Calculated properties

crystal & theory & result \\
\hline
F-43m zinc telluride (110) on top of Pm-3m lanthanum aluminate (110) & r2SCAN+rVV10 & work of separation 0.47 J/m2; shortest interatomic distance across the interface 1.95 Å; interface dipole 0.52 eV \\
I-42m copper zinc germanium selenide (101) on top of P-3m1 lanthanum oxide (0001) & r2SCAN+rVV10 & work of separation 1.04 J/m2; shortest interatomic distance across the interface 1.77 Å; interface dipole 1.48 eV \\
tungsten (110)/Co-terminated FeSi-type cobalt monosilicide (111) interface & r2SCAN+rVV10 & work of separation 4.57 J/m2; work of adhesion (capped at twice the metal surface energy) 4.57 J/m2; contact angle θ 80 deg; metal–substrate distance 1.74 Å \\
Fm-3m SrO(100) on P63/mmc GaS(0001) & r2SCAN+rVV10 & work of separation 0.31 J/m2; shortest interatomic distance across the interface 3.30 Å; interface dipole -0.36 eV \\